Simulation summary

Task: estimate the SOGGA result for the (101) surface plane of Ca₅Au₄Ge in P4/mmm, tetragonal (10.4 Å film) (remark: doubtful: it includes the strain energy of another functional's geometry).
Answer: surface energy 1.00 J m-2

Q: What does revTPSS give for the (100) surface plane of Ag₃AsSe₄ in Pmn2₁, orthorhombic (15.9 Å film) (remark: doubtful: it includes the strain energy of another functional's geometry)?
A: The surface energy is 0.20 J m-2.

Q: What does optPBE-vdW give for the (110) surface plane of PdTl₂F₆ in Fm3̄m, cubic (12.1 Å film) (remark: doubtful: it includes the strain energy of another functional's geometry)?
A: The surface energy is 0.24 J m-2.

Q: What does DFT (r2SCAN) give for the (001) surface plane of CoAsTe in P2₁3, cubic (8.9 Å film)?
A: The surface energy is 0.84 J m-2.

Q: What does hybrid DFT (HSE06) give for the (112̄0) surface plane of RhAl₃ in P6₃/mmc, hexagonal (4.3 Å film) (remark: doubtful: it includes the strain energy of another functional's geometry)?
A: The surface energy is 1.47 J m-2.

Q: What does DFT-PBEsol give for the (100) surface plane of Pb₃Sn₂S₄Se in I4mm, tetragonal (8.3 Å film)?
A: The surface energy is 0.31 J m-2.

Q: What does DFT (r2SCAN) give for the (010) surface plane of AgIn₂Te₃I in Cm, monoclinic (4.4 Å film)?
A: The surface energy is 0.25 J m-2.

Task: estimate the PET-OMAD-S (machine-learned potential) result for the (110) surface plane of Hf₂MoIn in P4/mmm, tetragonal (7.2 Å film).
Answer: surface energy 1.87 J m-2

Task: estimate the DFT (r2SCAN) result for the (100) surface of RbAuS2 in Cmcm (11.4 Å film).
Answer: surface energy 0.18 J m-2

Task: estimate the DFT (r2SCAN) result for the (112̄0) surface plane of ordered Sr₀.₂₅Ca₀.₇₅Cu in P3m1, trigonal (8.3 Å film).
Answer: surface energy 0.78 J m-2

Q: What does DFT-PBEsol give for the (112̄0) surface plane of TiVN in P3m1, trigonal (4.3 Å film)?
A: The surface energy is 2.98 J m-2.

Q: What does DFT-PBEsol give for the (100) surface plane of Sn₃Sb₂As in I4/mmm, tetragonal (8.5 Å film)?
A: The surface energy is 0.45 J m-2.

Q: What does DFT (r2SCAN) give for the (010) surface plane of ordered Sc₀.₇₅Ga₀.₂₅N in C2/m, monoclinic (4.7 Å film)?
A: The surface energy is 2.90 J m-2.

Task: estimate the MACE-MPA-0 (machine-learned potential) result for the (101̄1) surface plane of RuRh in P3̄m1, trigonal (9.0 Å film).
Answer: surface energy 3.00 J m-2

Task: estimate the rMS-RPBEl result for the (11-20) surface of RbCrF6 in R-3 (11.3 Å film) (remark: doubtful: it includes the strain energy of another functional's geometry).
Answer: surface energy -0.01 J m-2

Task: estimate the DFT (r2SCAN) result for the (101̄0) surface plane of Tl₂MnSnCl₆ in R3̄, rhombohedral (8.6 Å film) (remark: not the ground state; doubtful: it includes the strain energy of another functional's geometry).
Answer: surface energy 0.12 J m-2